Computed values

crystal & system & theory & remark & result \\
\hline
amorphous mixed oxide of indium, gallium and zinc in the atomic proportions 1:3:6 & random O atom, in the absence of defects & r2SCAN with a full core hole & such values missed their lab check; a learned potential made the glass & onset energy E$_{onset}$ of the O K absorption edge at 0.25 Mb (average of 32 site values, 1 eV broadening, calibrated against the measured ZnO peak) 532.32 eV; lowest O K-edge XAS onset energy among 32 sites (at a cross section of 0.25 Mb, broadened by 1 eV, aligned to the experimental ZnO peak) 531.46 eV; oxygen K-edge X-ray absorption threshold, highest of 32 sites, taken where the cross section reaches 0.25 Mb with 1 eV broadening and calibration against the measured peak of ZnO 533.26 eV; 1σ dispersion in the onset position of the oxygen K absorption edge over 32 sites 0.43 eV; site-averaged oxygen K-edge X-ray absorption onset for the 4 atoms bound to 2 gallium and 1 zinc (taken at 0.25 Mb after 1 eV broadening and calibration to the experimental peak of ZnO) 532.57 eV; site-averaged oxygen K-edge X-ray absorption onset for the 3 atoms bound to 1 gallium and 2 zinc (taken at 0.25 Mb after 1 eV broadening and calibration to the experimental peak of ZnO) 532.31 eV \\
low-density amorphous InGaZnO$_{4}$ (5.53 g/cm³) & O atom (of a hydroxyl; neighbours Zn at 1.87 Å (which has 4 O), Zn at 1.93 Å (4 O); H at 0.989 Å; 0.99 Å from the defect) at interstitial H (charge +1; as a hydroxyl; nearest metals Zn at 2.4 Å, Zn at 2.5 Å, Zn at 2.7 Å, In at 3.1 Å and Ga at 3.4 Å), 1 eV broadening, energies calibrated against the measured ZnO peak & LAK with a full core hole on r2SCAN geometries & such values missed their lab check; a learned potential made the glass; includes a lasting rearrangement of the glass & rising-edge energy at 0.25 Mb in the O K-edge absorption spectrum 532.96 eV; spectral centroid E$_{c}$ of the oxygen K-edge absorption in the range 528 to 548 eV 539.78 eV; E$_{peak}$ (O K-edge XAS, peak 1 of 2) 535.6 eV; hν at the 2nd of 2 O K-edge absorption maxima 539.1 eV \\
amorphous mixed oxide of indium, gallium and zinc in the atomic proportions 3:1:1 & O atom (neighbours Ga at 1.85 Å (which has 4 O), In at 2.09 Å (6 O), In at 2.10 Å (6 O)), defect-free, melt-quenched sample 1, broadened by 1 eV, energy scale aligned to the experimental peak of ZnO & LAK with a full core hole on r2SCAN geometries & such values missed their lab check; a learned potential made the glass & rising-edge energy at 0.25 Mb in the O K-edge absorption spectrum 531.96 eV; spectral centroid E$_{c}$ of the oxygen K-edge absorption in the range 528 to 548 eV 538.53 eV; E$_{peak}$ (O K-edge XAS, peak 1 of 2) 534.1 eV; hν at the 2nd of 2 O K-edge absorption maxima 538.9 eV \\
a-In-Zn-O (cation ratio In:Zn = 1:3) & O atom (neighbours Zn at 1.90 Å (which has 4 O), Zn at 2.04 Å (4 O), In at 2.14 Å (5 O), In at 2.19 Å (6 O)), defect-free, melt-quenched sample 2, broadened by 1 eV, energy scale aligned to the experimental peak of ZnO & r2SCAN with half a core hole & such values missed their lab check; a learned potential made the glass & rising-edge energy at 0.25 Mb in the O K-edge absorption spectrum 531.69 eV; spectral centroid E$_{c}$ of the oxygen K-edge absorption in the range 528 to 548 eV 538.77 eV; E$_{peak}$ (O K-edge XAS, peak 1 of 3) 534.0 eV; hν at the 2nd of 3 O K-edge absorption maxima 538.5 eV; oxygen K-edge NEXAFS peak position (3rd peak out of 3) 546.1 eV \\
amorphous In-Ga-Zn oxide (In:Ga:Zn = 2:1:2) & O atom (neighbours Ga at 1.88 Å (which has 4 O), Ga at 1.89 Å (4 O), Zn at 1.99 Å (4 O)), defect-free, quenched sample 1, 1 eV broadening, energy scale calibrated to ZnO's measured peak & r2SCAN with half a core hole & such values missed their lab check; a learned potential made the glass & rising-edge energy at 0.25 Mb in the O K-edge absorption spectrum 532.84 eV; spectral centroid E$_{c}$ of the oxygen K-edge absorption in the range 528 to 548 eV 538.86 eV; E$_{peak}$ (O K-edge XAS, peak 1 of 3) 537.0 eV; hν at the 2nd of 3 O K-edge absorption maxima 538.6 eV; oxygen K-edge NEXAFS peak position (3rd peak out of 3) 543.5 eV \\
amorphous In-Ga-Zn oxide (In:Ga:Zn = 1:1:2) & hydroxyl's O at interstitial H (charge +1) & r2SCAN with half a core hole & such values missed their lab check; a learned potential made the glass; some sites include a lasting rearrangement of the glass & site-averaged oxygen K-edge X-ray absorption onset for the 3 atoms bound to 1 indium and 2 zinc (taken at 0.25 Mb after 1 eV broadening and calibration to the experimental peak of ZnO) 533.86 eV; O K-edge XAS centroid (528–548 eV, 1 eV broadening, calibrated to the measured ZnO peak, averaged over 16 sites) 540.03 eV; O K-edge XANES centroid energy (min. of 16 sites, range 528–548 eV, broadening 1 eV, calibrated to the expt. ZnO peak) 539.63 eV; centre of gravity of the oxygen K-edge X-ray absorption from 528 to 548 eV, with 1 eV broadening and the energy scale set by the measured ZnO peak, largest of 16 site values 540.52 eV; site-to-site variation (1σ) in the O K-edge XAS centroid energy across 16 sites 0.25 eV; centre of gravity of the oxygen K-edge absorption spectrum in the range 528–548 eV (broadened by 1 eV, calibrated to the experimental ZnO peak), mean for the 3 sites with 1 Ga and 1 Zn nearest neighbours 540.18 eV \\
amorphous mixed oxide of indium, gallium and zinc in the atomic proportions 4:1:1 & O atom (neighbours Ga at 1.83 Å (which has 5 O), In at 2.09 Å (6 O), In at 2.18 Å (5 O)), defect-free, melt-quenched sample 3, broadened by 1 eV, energy scale aligned to the experimental peak of ZnO & LAK with a full core hole on r2SCAN geometries & such values missed their lab check; a learned potential made the glass & rising-edge energy at 0.25 Mb in the O K-edge absorption spectrum 531.96 eV; spectral centroid E$_{c}$ of the oxygen K-edge absorption in the range 528 to 548 eV 538.46 eV; E$_{peak}$ (O K-edge XAS, peak 1 of 3) 533.8 eV; hν at the 2nd of 3 O K-edge absorption maxima 538.2 eV; oxygen K-edge NEXAFS peak position (3rd peak out of 3) 545.1 eV \\
amorphous In-Ga-Zn oxide (In:Ga:Zn = 1:1:4) & O atom (neighbours Ga at 1.87 Å (which has 4 O), Zn at 1.95 Å (4 O), Zn at 2.03 Å (5 O), Zn at 2.20 Å (5 O); 3.74 Å from the defect) at an O vacancy (charge +2; the missing O was bonded to 1 In, 1 Ga and 1 Zn; nearest metals Ga at 1.9 Å, In at 2.1 Å, Zn at 2.3 Å, Zn at 3.2 Å and Zn at 3.3 Å), 1 eV broadening, energy scale calibrated to ZnO's measured peak & LAK with a full core hole on r2SCAN geometries & such values missed their lab check; a learned potential made the glass; includes a lasting rearrangement of the glass & rising-edge energy at 0.25 Mb in the O K-edge absorption spectrum 532.36 eV; spectral centroid E$_{c}$ of the oxygen K-edge absorption in the range 528 to 548 eV 538.83 eV; E$_{peak}$ (O K-edge XAS, peak 1 of 2) 534.4 eV; hν at the 2nd of 2 O K-edge absorption maxima 544.8 eV \\
amorphous mixed oxide of indium, gallium and zinc in the atomic proportions 5:1:3 & O atom (neighbours Zn at 1.96 Å (which has 4 O), Zn at 1.98 Å (4 O), In at 2.16 Å (5 O), In at 2.28 Å (6 O)), defect-free, melt-quenched sample 3, broadened by 1 eV, energy scale aligned to the experimental peak of ZnO & r2SCAN with half a core hole & such values missed their lab check; a learned potential made the glass & rising-edge energy at 0.25 Mb in the O K-edge absorption spectrum 531.84 eV; spectral centroid E$_{c}$ of the oxygen K-edge absorption in the range 528 to 548 eV 538.47 eV; E$_{peak}$ (O K-edge XAS, peak 1 of 2) 533.8 eV; hν at the 2nd of 2 O K-edge absorption maxima 537.2 eV \\
non-crystalline In$_{2}$O$_{3}$ & O atom (neighbours In at 1.99 Å (which has 5 O), In at 2.06 Å (6 O), In at 2.11 Å (6 O)), defect-free, melt-quenched sample 3, broadened by 1 eV, energy scale aligned to the experimental peak of ZnO & LAK with a full core hole on r2SCAN geometries & such values missed their lab check; a learned potential made the glass & rising-edge energy at 0.25 Mb in the O K-edge absorption spectrum 531.56 eV; spectral centroid E$_{c}$ of the oxygen K-edge absorption in the range 528 to 548 eV 538.52 eV; E$_{peak}$ (O K-edge XAS, peak 1 of 4) 533.2 eV; hν at the 2nd of 4 O K-edge absorption maxima 536.2 eV; oxygen K-edge NEXAFS peak position (3rd peak out of 4) 538.0 eV; 4th peak energy in O K-XANES (of 4 peaks) 545.5 eV \\
a-In-Ga-O (cation ratio In:Ga = 1:1) & O atom (neighbours Ga at 1.86 Å (which has 5 O), Ga at 1.88 Å (6 O), In at 2.07 Å (4 O); 3.52 Å from the defect) at an O vacancy (charge 0; the missing O was bonded to 1 In and 3 Ga; nearest metals In at 1.5 Å, Ga at 1.6 Å, Ga at 2.7 Å, Ga at 2.7 Å and Ga at 3.1 Å), 1 eV broadening, energies calibrated against the measured ZnO peak & r2SCAN with half a core hole & such values missed their lab check; a learned potential made the glass; includes a lasting rearrangement of the glass & rising-edge energy at 0.25 Mb in the O K-edge absorption spectrum 532.26 eV; spectral centroid E$_{c}$ of the oxygen K-edge absorption in the range 528 to 548 eV 539.52 eV; E$_{peak}$ (O K-edge XAS, peak 1 of 4) 534.1 eV; hν at the 2nd of 4 O K-edge absorption maxima 535.3 eV; oxygen K-edge NEXAFS peak position (3rd peak out of 4) 539.5 eV; 4th peak energy in O K-XANES (of 4 peaks) 542.1 eV \\
amorphous mixed oxide of indium, gallium and zinc in the atomic proportions 1:3:2 & O atom (neighbours Ga at 1.87 Å (which has 4 O), Ga at 1.88 Å (4 O), Ga at 2.04 Å (5 O)), defect-free, melt-quenched sample 2, broadened by 1 eV, energy scale aligned to the experimental peak of ZnO & r2SCAN with a full core hole & such values missed their lab check; a learned potential made the glass & rising-edge energy at 0.25 Mb in the O K-edge absorption spectrum 532.92 eV; spectral centroid E$_{c}$ of the oxygen K-edge absorption in the range 528 to 548 eV 538.46 eV; E$_{peak}$ (O K-edge XAS, peak 1 of 2) 535.0 eV; hν at the 2nd of 2 O K-edge absorption maxima 543.2 eV \\
amorphous mixed oxide of indium, gallium and zinc in the atomic proportions 4:2:3 & O atom (neighbours Zn at 2.04 Å (which has 4 O), In at 2.16 Å (5 O), In at 2.25 Å (5 O), In at 2.27 Å (6 O); 2.88 Å from the defect) at an O vacancy (charge 0; the missing O was bonded to 2 In and 2 Ga; nearest metals Ga at 1.5 Å, Ga at 1.9 Å, In at 2.4 Å, In at 2.5 Å and Zn at 3.5 Å), 1 eV broadening, energies calibrated against the measured ZnO peak & r2SCAN with a full core hole & such values missed their lab check; a learned potential made the glass; it may ionize in a larger cell & rising-edge energy at 0.25 Mb in the O K-edge absorption spectrum 531.51 eV; spectral centroid E$_{c}$ of the oxygen K-edge absorption in the range 528 to 548 eV 538.00 eV; E$_{peak}$ (O K-edge XAS, peak 1 of 2) 533.0 eV; hν at the 2nd of 2 O K-edge absorption maxima 536.7 eV \\
non-crystalline Ga$_{2}$O$_{3}$ & O atom (neighbours Ga at 1.76 Å (which has 4 O), Ga at 1.80 Å (4 O)), defect-free, melt-quenched sample 3, broadened by 1 eV, energy scale aligned to the experimental peak of ZnO & r2SCAN with a full core hole & such values missed their lab check; a learned potential made the glass & rising-edge energy at 0.25 Mb in the O K-edge absorption spectrum 532.20 eV; spectral centroid E$_{c}$ of the oxygen K-edge absorption in the range 528 to 548 eV 538.84 eV; E$_{peak}$ (O K-edge XAS, peak 1 of 4) 534.6 eV; hν at the 2nd of 4 O K-edge absorption maxima 539.5 eV; oxygen K-edge NEXAFS peak position (3rd peak out of 4) 544.5 eV; 4th peak energy in O K-XANES (of 4 peaks) 547.3 eV \\
amorphous mixed oxide of indium, gallium and zinc in the atomic proportions 5:1:6 & O atom (neighbours Ga at 1.83 Å (which has 4 O), In at 2.07 Å (5 O), In at 2.19 Å (6 O)), defect-free, melt-quenched sample 2, broadened by 1 eV, energy scale aligned to the experimental peak of ZnO & r2SCAN with a full core hole & such values missed their lab check; a learned potential made the glass & rising-edge energy at 0.25 Mb in the O K-edge absorption spectrum 531.85 eV; spectral centroid E$_{c}$ of the oxygen K-edge absorption in the range 528 to 548 eV 538.31 eV; E$_{peak}$ (O K-edge XAS, peak 1 of 2) 533.7 eV; hν at the 2nd of 2 O K-edge absorption maxima 537.1 eV \\
amorphous mixed oxide of indium, gallium and zinc in the atomic proportions 1:2:1 & O atom (neighbours Ga at 1.92 Å (which has 5 O), Zn at 1.92 Å (4 O), Zn at 1.95 Å (4 O), In at 2.41 Å (6 O)), defect-free, melt-quenched sample 4, broadened by 1 eV, energy scale aligned to the experimental peak of ZnO & LAK with a full core hole on r2SCAN geometries & such values missed their lab check; a learned potential made the glass & rising-edge energy at 0.25 Mb in the O K-edge absorption spectrum 532.23 eV; spectral centroid E$_{c}$ of the oxygen K-edge absorption in the range 528 to 548 eV 539.11 eV; E$_{peak}$ (O K-edge XAS, peak 1 of 4) 534.9 eV; hν at the 2nd of 4 O K-edge absorption maxima 538.6 eV; oxygen K-edge NEXAFS peak position (3rd peak out of 4) 541.4 eV; 4th peak energy in O K-XANES (of 4 peaks) 544.5 eV \\